{"formula": "the reaction Mo((CH3)3CN)2* + O* → Mo(CH3C(CH2)(CH3)N)((CH3)3CN)* + OH* on Mo(110)", "xc": "rev-vdW-DF2", "transition-state C–H bond length for the bond being broken [Å]": 1.63, "TS H···O distance (bond formation) [Å]": 1.10, "imaginary frequency of the transition state (magnitude, rigid slab) [cm⁻¹]": 494, "net Bader charge on the adsorbate in the activated complex [e]": -2.60, "change in forward activation energy on including zero-point energy [eV]": -0.14}
{"formula": "bond scission in adsorbed CH3C(O)CHC(CH2)O yielding CH2C(O)CHC(CH2)O* + H* on the Ni/Si termination of NiSi(010) (Miller indices for b < a < c)", "xc": "rev-vdW-DF2", "transition-state C–H bond length for the bond being broken [Å]": 1.60, "imaginary frequency of the transition state (magnitude, rigid slab) [cm⁻¹]": 921, "net Bader charge on the adsorbate in the activated complex [e]": -2.12, "change in forward activation energy on including zero-point energy [eV]": -0.16}
{"formula": "reaction Ru(C2H5)Cp(CO)2* + O* → Ru(CH3CH)Cp(CO)2* + OH* on Ru(0001)", "xc": "rev-vdW-DF2", "transition-state C–H bond length for the bond being broken [Å]": 1.48, "TS H···O distance (bond formation) [Å]": 1.33, "imaginary frequency of the transition state (magnitude, rigid slab) [cm⁻¹]": 1461, "net Bader charge on the adsorbate in the activated complex [e]": -1.50, "change in forward activation energy on including zero-point energy [eV]": -0.21}
{"formula": "the reaction N(CH3)3* → CH3N(CH2)CH3* + H* on Co(0001)", "xc": "rev-vdW-DF2", "transition-state C–H bond length for the bond being broken [Å]": 1.52, "imaginary frequency of the transition state (magnitude, rigid slab) [cm⁻¹]": 1009, "net Bader charge on the adsorbate in the activated complex [e]": -0.15, "change in forward activation energy on including zero-point energy [eV]": -0.17}